Calculated properties

half-Heusler ZrNiGe (F-43m) was studied in PBE, where its mean atomic volume equals 17.0 Å^3/atom. B2PSb (R3m) (+1% biaxial strain in the (0001) plane) was studied in rev-vdW-DF2, where its E(ε) − E(0) equals 2.805 meV atom⁻¹ and its mean in-plane normal stress in the tension-positive convention equals 2.914 GPa. rock-salt YAs (Fm-3m) was studied in AM05, where its theoretical energy gap equals 0.00 eV. rhombohedral ZnSiN2 (No. 160) was studied in PBE+D3(BJ) (remark: doubtful), where its average electronic part of the relative permittivity equals 6.064 and its directionally averaged long-wavelength refractive index equals 2.463. Measurements on ZnSiN2 (Pna21) find a refractive index of 2.205 (film, at 676.4 nm, along c, TE max guided mode, assumed to be n_z). Within PET-OMAD-S (machine-learned potential), cubic Ru2P (No. 225) is found to have an isotropic shear modulus μ (Hill approximation) of 62.70 GPa, an E_VRH of 172.3 GPa, a C11 of 446.6 GPa, a C12 of 118.6 GPa, a C44 of 28.58 GPa and a Poisson's ratio from the Hill-averaged bulk and shear moduli of 0.374. NaCl-type HfC (ε_[001] = -3%, uniaxial) was studied in PET-OMAD-S (machine-learned potential), where its E(ε) − E(0) equals 18.71 meV atom⁻¹ and its uniaxial stress (tension positive) equals -17.30 GPa. VZrC2 (P-6m2) (on the lattice of VTaC2) was studied in r2SCAN, where its ρph(300 K) in the ab plane equals 43.47 uOhm cm, its phonon-limited resistivity along the c axis at 300 K equals 8.692 uOhm cm, its electron-phonon coupling constant λ equals 0.313 and its electronic mean free path at T = 300 K equals 8.849 nm. cubic Ti3Sb (No. 223) was studied in PET-OMAD-S (machine-learned potential), where its isotropic shear modulus μ (Hill approximation) equals 35.81 GPa, its E_VRH equals 96.97 GPa, its C11 equals 191.2 GPa, its C12 equals 70.56 GPa, its C44 equals 24.89 GPa and its Poisson's ratio from the Hill-averaged bulk and shear moduli equals 0.354. zinc-blende AlP (F-43m) (-1% uniaxial strain along [111]) was studied in B3LYP, where its theoretical smallest valence-to-conduction band gap at the same k-point equals 4.602 eV. Measurements on unstrained AlP (zincblende, F-43m) find a smallest direct gap of 3.62 eV (300 K, excitonic gap, photoluminescence). rhombohedral AlInN2 (No. 160) ((0001) biaxial strain, ε = +1.6%) was studied in PBEsol, where its frequency of the lowest Γ-point optical mode (negative values denote imaginary frequencies) equals 142.5 cm^-1, its average lattice thermal conductivity at 300 K equals 66.19 W m⁻¹ K⁻¹, its κL (⊥ c, 300 K) equals 70.69 W m⁻¹ K⁻¹, its c-axis phonon thermal conductivity κph at T = 300 K equals 57.20 W m⁻¹ K⁻¹ and its isotopically pure lattice thermal conductivity κ_pure at 300 K, averaged over x, y and z equals 66.85 W m⁻¹ K⁻¹. tetragonal Cu2AgRh (No. 123) was studied in PBEsol (remark: without LO-TO splitting), where its highest phonon wavenumber at q = 0 (without LO–TO splitting) equals 246 cm^-1. zincblende ZnS (pressure: 1.5 GPa) was studied in PBEsol, where its directionally averaged hole effective mass (harmonic mean) equals 0.356 m₀. Measurements on ZnS (zincblende, F-43m) at ambient pressure find a hole mass of 0.59 m_e (300 K).